Ag(110) [Fm-3m] on Cu2S(101) [P43212] by r²SCAN+rVV10 → closest atomic contact across the interface 2.47 Å, interfacial dipole -0.534 eV